{"formula": "Be₈HfSc₃", "sg": "#69", "xc": "PBEsol+SOC", "volume per atom [Å^3/atom]": 13.3}
{"formula": "C₄H₈N₂O₂Se", "sg": "#2", "case": "pressure: 4.5 GPa", "xc": "rVV10", "remark": "doubtful: the cell isn't fully relaxed", "volume per atom [Å^3/atom]": 8.2}